B2 LuIr, (001) plane strained biaxially by +1%
functional: MS2
strain energy: 2.626 meV atom⁻¹
mean in-plane normal stress in the tension-positive convention: 2.471 GPa

Zn3SeTe2 (P3m1)
functional: PET-OMAD-S (machine-learned potential)
heat of formation: -0.47 eV/atom

LiBS₂ (lithium metathioborate) (R3m)
functional: DFT (PBE)
heat of formation: -0.53 eV/atom

Mo₁₂Pt₂AgAl (P2/m)
functional: MACE-MPA-0 (machine-learned potential)
Hill-averaged shear modulus G_H: 76.86 GPa
Hill Young's modulus E_H: 210.4 GPa
Poisson's ratio ν_H in the Hill approximation: 0.369
longitudinal sound speed in the polycrystalline material: 5.788 km/s
polycrystalline transverse sound velocity: 2.638 km/s
Debye temperature (elastic): 353.1 K